DFT results

crystal, space group, theory, ρ [g/cm3], mean nearest-neighbour distance [angstrom], cell length a [angstrom], unit-cell parameter b [angstrom], lattice constant c [angstrom], average distance from Ga to its 4 nearest neighbors [angstrom]
Pb2Al3GaO8, P1, PBEsol, 5.707, 1.845, 5.134, 5.288, 8.492, 1.841